First-principles data

Task: estimate the r2SCAN on r2SCAN+rVV10 geometries result for a Hf atom (bonded to 4 I, and to O and 2 Ir of the surface) of intact adsorbed HfI4 on Ir(111)-(2×2) with 0.25 ML of O in fcc sites (adsorbed at an areal density of 0.98/nm²) (remark: partly dissociated, with a bond stretched by over 18%; at best metastable, as a reacted form is lower; a bond of the surface opens).
Answer: ground-state QTAIM charge of Hf 2.05 e, net Bader charge of the core-ionized hafnium atom, core-hole charge included 1.83 e and increase in the adsorbate's Bader electron population with the core hole (an overestimate of the charge transfer) 1.06

Task: estimate the rev-vdW-DF2 result for an ordered monolayer of the phosphonic acid C12H11O3P (R-PO(OH)2 → RPO3H* + H*, R = biphenyl-4-yl, H* on a surface anion) on pristine (001) facet of monoclinic-phase WO3 (3.69 × 10¹⁴ molecules/cm², 2 per cell) (remark: this kind of calculation missed its lab check; such changes were mostly too negative; protons moved, so the layer isn't quite the equation's product).
Answer: work function shift relative to the uncoated surface, from the vacuum potential step in the absence of band bending -2.20 eV